{"formula": "elementary step SiH₃* → SiH₂* + H* on the Ni-terminated (100) surface of δ-Ni₂Si (axes b < a < c)", "xc": "harmonic transition-state theory on RPBE//rev-vdW-DF2", "log10 of the forward rate constant in s⁻¹ (200 °C)": 9.9, "log10 of the forward rate constant in s⁻¹ (300 °C)": 10.5, "log10 of the forward rate constant in s⁻¹ (400 °C)": 11.0, "log10 of the backward rate constant in s⁻¹ (300 °C, per site at unit coverages)": 12.8}
{"formula": "amorphous oxide with a metal composition of In:Ga:Zn = 3:1:1", "case": "Ga atom (bonded to 5 O at 1.85 to 2.16 Å), defect-free, quenched sample 2", "xc": "r²SCAN with semicore states", "remark": "such values missed their lab check; a learned potential made the glass", "quadrupole coupling C_Q of ⁷¹Ga [MHz]": -17.7}
{"formula": "Si(100)-(2×1), with one H on each dimer atom", "case": "etch step (*Si)2(*SiH)SiH + HBr(g) → (*Si)2SiHBr + *SiH2 (HBr breaking the Si-Si dimer bond), 1.18 nm² cell", "xc": "r²SCAN+rVV10", "remark": "this method missed its lab check on barriers", "activation barrier (from the adsorbed state) [eV]": 1.13, "transition-state energy (relative to the separated reactants) [eV]": 0.99, "reverse barrier [eV]": 1.96, "overall barrier (largest rise from any state to a later one) [eV]": 1.13}
{"formula": "am-InGaZnO₄ with a surface OH concentration of 6.9 per nm²", "case": "Ta atom (bonded to 5 N, and to O of the surface) of intact adsorbed Ta(NMe2)5, coverage 0.86 per nm²", "xc": "PBEsol ΔSCF on r²SCAN+rVV10 geometries", "remark": "not checked against measurements; one small patch, and a learned potential made the glass; the surface is metastable, as it has a lower form; at best metastable, as a reacted form is lower; less sure for a transition metal in a compound", "core-level Ta 4f7/2 binding-energy shift (relative to Ta bonded to 5 N in gaseous Ta(NMe2)5) [eV]": 0.05}
{"formula": "H adatom on Co/Si-terminated CoSi₂(110)", "xc": "RPBE//rev-vdW-DF2", "remark": "the same calculation in rev-vdW-DF2 missed its lab check", "formation energy (against H2(g)) [eV]": -0.14}
{"formula": "TMCS/Rh(111) adsorption system with a bare substrate surface", "case": "coverage 1.01 per nm², intact", "xc": "rev-vdW-DF2", "remark": "the same calculation in r2SCAN+rVV10 missed its lab check; at best metastable, as a reacted form is lower in r2SCAN+rVV10", "adsorption energy (negative if bound) [eV]": -0.70}
{"formula": "F dopant at the O site of amorphous In-Zn-O with cation ratio In:Zn = 1:5", "case": "at an O site originally bonded to Zn at 1.90 Å, Zn at 1.91 Å, Zn at 1.92 Å, In at 2.30 Å, Fermi level at the conduction band minimum, against ½F2 and ½O2", "xc": "r2SCAN", "remark": "a learned potential made the glass; not checked against measurements; one site in one model; may include the glass's own relaxation; the ion has left its site, so it's more like an interstitial near a neutral vacancy; in a larger cell the conduction band may take its electrons", "formation energy (charge -1) [eV]": 0.47}
{"formula": "AlMe2Cl adsorbed on Si0.5Ge0.5(100), with OH on each dimer's Si and H on its Ge, on alternate sides of the row", "case": "coverage 0.82 per nm², intact", "xc": "rev-vdW-DF2//r²SCAN+rVV10", "remark": "not checked against measurements; one random arrangement of the alloy; counts from the monomer, though the vapour can be largely dimers", "adsorption energy (negative if bound) [eV]": -1.43}